Compound & Space group & Case & Functional & Remark & Result \\
\hline
tetragonal intermetallic CrFeZn$_2$ & P4/mmm, no. 123 & - & WC & not the ground state & theoretical band-gap energy 0.00 eV \\
trigonal S1 Se1 W1 & P$\bar{3}$m1, no. 164 & (0001) in-plane biaxial strain of +2.4% & PBE+D3(BJ) & - & lattice parameter a 3.293 Å; lattice constant c 12.37 Å; mass density 8.431 g/cm³; average nearest-neighbour interatomic distance 2.469 Å; minimum first-shell coordination distance d$_{min}$ of S 2.430 Å; d$_{max}$ from S to its first coordination shell 2.430 Å \\
hexagonal C2 Si1 Ti1 & P6$_3$mc, no. 186 & - & HSEsol & - & theoretical smallest direct gap 1.657 eV \\
orthorhombic bismuth cobalt aluminum oxide Bi$_2$CoAlO$_6$ & Pmm2, no. 25 & - & rev-vdW-DF2 & not the ground state & maximum site-projected spin moment 2.819 Bohr magnetons \\